substitutional H at the Ru site 4.2 Å below the Al/Ru-terminated RuAl(110) surface, including vacancy formation, with H sitting at the side of the vacancy
functional: r2SCAN+rVV10 on rescaled rev-vdW-DF2 geometries
remark: the same calculation in rev-vdW-DF2 missed its lab check on pure metals; the slab may have a lower magnetic state
replacement energy of Ru by H, with ½ H$_2$(g) as the H source and solid Ru as the Ru reservoir: 1.70 eV

Nb in place of one Ti atom 4.2 Å below the Si-terminated C49-TiSi2(021) surface, axes a < c < b
functional: RPBE on rescaled rev-vdW-DF2 geometries
remark: the same calculation in rev-vdW-DF2 missed its lab check on pure metals; the real surface would probably be partly covered by its own adatoms
Nb-for-Ti substitution energy vs. solid niobium and titanium: 0.16 eV
impurity segregation energy, E(this site) − E(same site type 4.5 Å deep): -0.06 eV

one Pd atom replacing an Si atom in the topmost plane of the tetragonal MoSi$_2$(110) surface terminated by both Mo and Si
functional: r2SCAN+rVV10 on rescaled rev-vdW-DF2 geometries
remark: the same calculation in rev-vdW-DF2 missed its lab check on pure metals
Pd-for-Si substitution energy vs. solid palladium and silicon: -0.20 eV
impurity segregation energy, E(this site) − E(same site type 4.5 Å deep): -2.80 eV

Si/Ti-terminated TiSi(210) with one Si atom 0.7 Å below the surface replaced by Hf, setting with a > c > b
functional: RPBE on rescaled rev-vdW-DF2 geometries
remark: the same calculation in rev-vdW-DF2 missed its lab check on pure metals
Hf-for-Si substitution energy vs. solid hafnium and silicon: 2.82 eV
impurity segregation energy, E(this site) − E(same site type 5.0 Å deep): -0.62 eV

substitutional Si on the Zr site in amorphous Cu$_{50}$Zr$_{50}$, avg. over sites
functional: r²SCAN
remark: not checked against measurements; a learned potential made the glass; only 1 site gave a value
ΔE$_{sub}$, reference: bulk Si, bulk Zr: -0.23 eV

Rh in place of one Ni atom 1.7 Å below the ferromagnetic Ni(100) surface
functional: RPBE on rescaled rev-vdW-DF2 geometries
remark: the same calculation in rev-vdW-DF2 missed its lab check on pure metals
energy to replace one nickel atom with rhodium, using solid rhodium and ferromagnetic solid nickel as reservoirs: 0.07 eV
impurity segregation energy, E(this site) − E(same site type 5.2 Å deep): -0.01 eV

substitutional Sn at the Ti site 3.8 Å below the Si/Ti-terminated Ti$_5$Si$_3$(0001) surface
functional: RPBE on rescaled rev-vdW-DF2 geometries
remark: the same calculation in rev-vdW-DF2 missed its lab check on pure metals
impurity formation energy E$_{form}$ for Sn in place of Ti, relative to the elemental solids α-Sn and Ti: 2.80 eV

Ag substituting for one Sc atom at a depth of 4.8 Å in Sc-terminated ScSi(010), in the c < a < b setting
functional: rev-vdW-DF2
remark: this method missed its lab check on pure metals
Ag-for-Sc substitution energy vs. solid silver and scandium: 2.52 eV